DFT results

* LiTiP2O7 (P2_1): r2SCAN+U and HSE06 (remark: signs depend on the cell's orientation) piezoelectric constant d14 1.0 pC/N, piezoelectric constant d16 1.8 pC/N, piezoelectric constant d21 2.1 pC/N, piezoelectric constant d22 -0.4 pC/N, piezoelectric constant d23 3.3 pC/N, piezoelectric constant d25 3.0 pC/N